With B3LYP, we obtain for a neutral germanium-site vacancy (next to 4 Ge) in trigonal GeSi₂ [P3m1] (36-atom cell) a calculated energy gap between occupied and unoccupied states of 0.000 eV, a total magnetic moment per cell of 0.001 μ_B and a maximum spin magnetic moment on a single atom of 0.054 μ_B.
Calculations on a fluorine atom occupying an oxygen lattice site (site 8 of 8) in rhombohedral VS₂O₈ [R3] (1 in 24) with HSE06 yield a calculated energy gap between occupied and unoccupied states of 1.701 eV, a total magnetic moment per cell of 4 μ_B and a maximum spin magnetic moment on a single atom of 1.517 μ_B.
With HSE06, we obtain for As substituting for S (next to 3 Cd and 1 Zn) in CdZnSSe [P3m1] (1 in 8) a calculated energy gap between occupied and unoccupied states of 0.000 eV.
Calculations on a neutral aluminum-site vacancy in trigonal AlIn₂N₃ [P3m1] (24-atom cell) with PBE yield a calculated energy gap between occupied and unoccupied states of 0.195 eV.
With PBE, we obtain for a mercury atom occupying an indium lattice site in monoclinic In₂Cu₂S₃Se [C2] (25% Hg) a calculated energy gap between occupied and unoccupied states of 0.000 eV.
With PBEsol, we obtain for an antimony atom occupying a silicon lattice site (site 1 of 3) in 6H-silicon carbide [P6₃mc] (5.56% Sb) a calculated energy gap between occupied and unoccupied states of 0.000 eV.
With LDA, we obtain for Ta substituting for Hf in 1T-HfSe2 [P-3m1] (1 in 9) a calculated energy gap between occupied and unoccupied states of 0.000 eV.
With PBEsol, we obtain for a neutral aluminum antisite on the phosphorus site (next to 4 In) in monoclinic AlGa₂In₂P₅ [Cm] (30-atom cell) a calculated energy gap between occupied and unoccupied states of 0.000 eV.
Calculations on Te substituting for Sb (next to 2 Al and 2 Ga) in Ga2AlAsSb2 [Cmc21] (25% Te) with rev-vdW-DF2 yield a calculated energy gap between occupied and unoccupied states of 0.000 eV.
Calculations on a nitrogen atom occupying an oxygen lattice site in antifluorite potassium oxide (1 in 8) with PBE0 yield a calculated energy gap between occupied and unoccupied states of 2.384 eV, a total magnetic moment per cell of 1 μ_B and a maximum spin magnetic moment on a single atom of 0.587 μ_B.
Calculations on a tin atom occupying a silicon lattice site (next to 4 Pt, 3 Ti and 2 Zr) in orthorhombic Pt₂TiZrSi₂ [Pmn2₁] (1 in 8) with PBEsol yield a calculated energy gap between occupied and unoccupied states of 0.000 eV.
With PBE, we obtain for a neutral indium antisite on the aluminum site (site 1 of 2) in trigonal Al₂Ga₃InAs₆ [P3m1] (36-atom cell) a calculated energy gap between occupied and unoccupied states of 0.069 eV.